PET-MAD-S 1.6 (machine-learned potential) predicts that Ga5AlN4As2 in P3m1, #156 (lattice fixed to that of Ga5AlN4P2) (remark: without LO-TO splitting) has a highest zone-center phonon frequency of 689 cm-1.
r²SCAN gives BaPtSn in P-6m2, #187 a density of states within about 0.4 eV of the Fermi level of 0.797 states/eV per atom.
rVV10 gives Pt3SeS3Te2 in P3m1 (-2.4% biaxial strain in the (0001) plane) a volume of 21.5 Å³/atom.
r²SCAN predicts that MgZn3Te4 in P3m1, #156 (remark: doubtful) has a lattice thermal conductivity along the c axis at 300 K of 9.379 W/(m K).
GGA-PBEsol predicts that LiCuInAlTe4 in I-4 (+3% uniaxial strain along [110]) has a volume of 29.6 Å³/atom.
GGA-PBEsol gives hexagonal vanadium diboride a lowest optical phonon at the zone centre (negative if imaginary) of 482.5 cm⁻¹.
r²SCAN+rVV10 predicts that Al4P2AsSb in I-42m, #121 has a mean electron effective mass of 0.28 m_e.
GGA-PBEsol gives ZrRhPdPt in Pmmm a lowest optical phonon at the zone centre (negative if imaginary) of 132.7 cm⁻¹.